Calculated properties

Crystal  Case  Method  Remark  Result
TiN(111) surface with a full O monolayer at bulk-continuation N sites, one in three O present as O-H  reaction O-H* + HfCp2Cl2 → O-Hf(C5H5)2Cl* + HCl (HfCp2Cl2 = dichlorobis(cyclopentadienyl)hafnium), 0.93 nm² supercell  r2SCAN+rVV10  not checked against measurements  reaction energy with the products still adsorbed, referenced to the separated reactants 0.14 eV; E(separated products) − E(separated reactants) 0.60 eV; product desorption energy 0.46 eV
AlHI(ads) → AlH(ads) + I(ads) on CoAl(110) with mixed Al/Co termination  -  optB88-vdW//rev-vdW-DF2  this method puts whole depositions too far uphill  reaction energy for separately adsorbed reactants and products -0.05 eV
the reaction NH* → H* + N* on Al-terminated RuAl(100)  -  optB88-vdW//rev-vdW-DF2  not checked against measurements  reaction energy for separately adsorbed reactants and products 0.21 eV
alpha-cristobalite SiO2 (101) surface, single silanol coverage 4.9 /nm²  reaction O-H* + O-HfCl3* → (O)2HfCl2* + HCl (later ligand exchange; following O-H* + HfCl4 → O-HfCl3* + HCl; the grafted Hf is bonded to one O and one OH of the surface), 1.63 nm² surface cell  ωB97M-V//r2SCAN+rVV10  not checked against measurements  energy of reaction to the separated products 0.76 eV; reaction energy, final state = products on the surface before desorption 0.54 eV; E_des of the gaseous product 0.22 eV
the reaction RhCl(PF3)2* + AlH2* → Rh(PF3)2* + AlH2Cl* on Rh(111)  -  rev-vdW-DF2  this method puts whole depositions too far uphill; a bond is so stretched that an adsorbate may be little more than its pieces  reaction energy for separately adsorbed reactants and products -0.67 eV
reaction of adsorbed NH with adsorbed O to form adsorbed OH and adsorbed N on Ni-terminated δ-Ni2Si(100) (unit cell with b < a < c)  -  optB88-vdW//rev-vdW-DF2  not checked against measurements  reaction energy for separately adsorbed reactants and products 0.51 eV
SiSiSi* → Si2* + Si* on Mo(321)  -  r2SCAN+rVV10//rev-vdW-DF2  not checked against measurements; an adsorbate's atoms are at most weakly bonded to each other  reaction energy for separately adsorbed reactants and products -0.11 eV
the reaction BHF* → BH* + F* on W(110)  -  optB88-vdW//rev-vdW-DF2  not checked against measurements  reaction energy for separately adsorbed reactants and products 0.09 eV
decomposition of SiHI* into SiH* and I* over Ni/Si-terminated NiSi(010) (lattice constants ordered b < a < c)  -  RPBE//rev-vdW-DF2  not checked against measurements  reaction energy for separately adsorbed reactants and products -0.31 eV
step in which adsorbed AlH2 and adsorbed CuI react to give adsorbed AlH2I and adsorbed Cu on Al-terminated θ-CuAl2(001)  -  rev-vdW-DF2  this method puts whole depositions too far uphill; the surface itself rearranges  reaction energy for separately adsorbed reactants and products 0.27 eV
Al(CH3CH(CH2)CH3)3Br(ad) → Al(CH3CH(CH2)CH3)3(ad) + Br(ad) on Al3Ti(110) (Al-terminated)  -  optB88-vdW//rev-vdW-DF2  this method puts whole depositions too far uphill  reaction energy for separately adsorbed reactants and products 0.11 eV
amorphous Ta2O5 with 4.7 OH per nm²  reaction O-H* + HfCl4 → O-HfCl3* + HCl at a full inhibitor layer of butylphosphonic acid (bound by BuPO3H2 + OH* → PC4H10O3* + H2O; 4.7 per nm²), less one molecule per cell,, 1.27 nm² cell  HSE06-D3(BJ)//r2SCAN+rVV10  not checked against measurements; one patch of a glass that a learned potential made; the reference layer relaxed to a lower form; the slab has a lower form  E(separated products) − E(separated reactants) 0.27 eV
the reaction MoOCl2* → MoCl2* + O* on Si-terminated hexagonal MoSi2(10-11)  -  RPBE//rev-vdW-DF2  this method puts whole depositions too far uphill; a bond is so stretched that an adsorbate may be little more than its pieces  reaction energy for separately adsorbed reactants and products -0.04 eV
disordered RuO2 layer on Ru(0001), with 3.8 OH per nm² (a model of ruthenium's native oxide)  reaction OH* + aniline → NHPh* + H2O, 1.57 nm² cell  r2SCAN+rVV10  not checked against measurements; one patch of a glass that a learned potential made  reaction energy with the products still adsorbed, referenced to the separated reactants -1.03 eV; E(separated products) − E(separated reactants) -0.07 eV; product desorption energy 0.97 eV
hydroxylated m-HfO2(-111) with 2.3 terminal and 2.3 bridging OH groups per nm²  reaction O-H* + O-Hf(MeCp)2(OMe)* → (O)2Hf(MeCp)2* + MeOH (later ligand exchange; following O-H* + Hf(MeCp)2Me(OMe) → O-Hf(MeCp)2(OMe)* + CH4; the grafted Hf is bonded to one O of the surface), 1.31 nm² surface cell  RPBE//r2SCAN+rVV10  not checked against measurements; other bonds change too  energy of reaction to the separated products 1.17 eV; reaction energy, final state = products on the surface before desorption 1.34 eV; E_des of the gaseous product -0.17 eV
Si(100)-(2×1), with one H on each dimer atom  etch step (*O)2(*SiH)SiH + F2(g) → (*O)(*SiH)SiHF + *OF (F2 breaking the Si-O back bond; O inserted in two of its back bonds), 1.18 nm² cell  r2SCAN+rVV10  not checked against measurements  ΔE_rxn from isolated reactants to product -1.81 eV
GaN(0001) with 0.75 ML OH + 0.25 ML H2O on the surface Ga atoms  reaction SiMe3(NMe2) → SiC5H15N(H)* (in which the surface's O-H bond parts, with what it took from the surface in brackets; SiMe3(NMe2) = (dimethylamino)trimethylsilane), 1.05 nm² supercell  HSE06-D3(BJ)//r2SCAN+rVV10  not checked against measurements; the polar slab has an unscreened field; the slab has a lower form  reaction energy with the products still adsorbed, referenced to the separated reactants -0.86 eV
the reaction CH3CCH* → CH3CC* + H* on Si-terminated NbSi2(10-12)  -  r2SCAN+rVV10//rev-vdW-DF2  not checked against measurements  reaction energy for separately adsorbed reactants and products -0.11 eV
the reaction Al(acac)(CH3)2* → Al(CH3)2* + acac* on Ru(0001)  acac: acetylacetonate  optB88-vdW//rev-vdW-DF2  this method puts whole depositions too far uphill; a pose with a barely broken bond is lower  reaction energy for separately adsorbed reactants and products 0.81 eV
reaction iPr-amd* → CH3CH(CH3)NCCH3* + CH3CH(CH3)N* on Si-terminated CoSi2(111)  iPr-amd: N,N'-diisopropylacetamidinate  rev-vdW-DF2  not checked against measurements  reaction energy for separately adsorbed reactants and products -0.03 eV
surface reaction CHCO(ads) + O(ads) → CCO(ads) + OH(ads) on Cu(111)  -  rev-vdW-DF2  not checked against measurements  reaction energy for separately adsorbed reactants and products -0.58 eV
the reaction SiFCH3* → CH3* + SiF* on Si-terminated NiSi2(111)  -  optB88-vdW//rev-vdW-DF2  not checked against measurements  reaction energy for separately adsorbed reactants and products -0.09 eV
CHCHCHCHC* → CCHCHCHC* + H* on Ir(111)  -  RPBE//rev-vdW-DF2  not checked against measurements  reaction energy for separately adsorbed reactants and products -0.25 eV
reaction CoCp2* → Co(cyclo[CCHCHCHCH])(Cp)* + H* on Co(0001)  -  RPBE//rev-vdW-DF2  this method puts whole depositions too far uphill  reaction energy for separately adsorbed reactants and products -0.49 eV
amorphous-phase Si2N2O  reaction Si-O + NH3 → Si-NH2 + H-O of one molecule with one Si-O bond, for one 1.63 Å Si–O bond selected for low transition-state energy, attacked Si coordinated by 3 O and 1 N, leaving O by 2 Si, Si–O–Si angle 122°  r2SCAN on r2SCAN+rVV10 geometries  the same calculation in r2SCAN+rVV10 missed its lab check on reaction energies; a learned potential made the glass; the attacked bond doesn't fully break  energy of the product minus that of the free molecule plus the empty glass 0.33 eV
a-C:H (36 at.% H, C96H54)  reaction C=C + HF → C(F)-CH of one molecule with one C=C bond, at one 1.35 Å bond picked as typical, with the attacked C bonded to 3 C, and the double bond's other C to 1 H and 2 C at angles of 120° and 124° to the bond  r2SCAN on r2SCAN+rVV10 geometries  the same calculation in r2SCAN+rVV10 missed its lab check on reaction energies; the glass is a bond-switching model  energy of the product minus that of the free molecule plus the empty glass 0.04 eV
reaction (Cp)* → cyclo[CCHCHCHCH]* + H* on Al/Ni-terminated NiAl(110) precovered with 12.8 Al per nm²  surface cell area 0.94 nm²  rev-vdW-DF2  not checked against measurements; the surface itself rearranges  reaction energy for separately adsorbed reactants and products 0.51 eV
reaction Sc(Me-amd)3* + H* → Sc(Me-amd)2* + HMe-amd* on Al/Sc-terminated Al3Sc(111)  HMe-amd: N,N'-dimethylacetamidine, Me-amd: N,N'-dimethylacetamidinate  RPBE//rev-vdW-DF2  this method puts whole depositions too far uphill  reaction energy for separately adsorbed reactants and products -0.02 eV
otherwise clean AlAs(110)  reaction C2H5* → H* + C2H4(g) (β-hydride elimination; the group's β H atom goes to a surface As atom that is bonded to its site) at two bonded surface atoms (Al-C2H5 and bare As), 1.36 nm² cell  RPBE//r2SCAN+rVV10  not checked against measurements  energy of reaction to the separated products 1.30 eV; reaction energy, final state = products on the surface before desorption 1.06 eV; E_des of the gaseous product 0.24 eV
H-elimination step cyclo[CH2CH2CH2CH2CH2]* → cyclo[CH2CH2CH2CH2CH]* + H* on an Ni(111) slab  -  rev-vdW-DF2  not checked against measurements  reaction energy for separately adsorbed reactants and products 0.15 eV
Si(110) (rest of the surface covered with H)  reaction Si2H5* + H* → SiH2* + SiH4(g) (elimination from an adsorbed fragment; the group's SiH3 leaves with the other site's H, and its Si atom bonds to that site) at two bonded surface atoms (Ge-Si2H5 and Ge-H), 1.25 nm² supercell  HSE06-D3(BJ)//r2SCAN+rVV10 with a ωB97M-V cluster correction  not checked against measurements  ΔE_rxn (to separated products) 1.66 eV; reaction energy (to the adsorbed products, before desorption) 1.44 eV; desorption energy E_des of the gaseous product 0.22 eV
amorphous Al2O3 with 7.2 OH per nm², carrying the product of O-H* + Mo(NMe2)4 → O-Mo(NMe2)3* + HNMe2  reaction Mo(NMe2)3* + H2 → MoH(NMe2)2* + HNMe2, 1.11 nm² cell  optB88-vdW//r2SCAN+rVV10  not checked against measurements; a structure isn't fully relaxed; one patch of a glass that a learned potential made; the precursor's own reaction is doubtful; the slab has a lower form  E(separated products) − E(separated reactants) 1.25 eV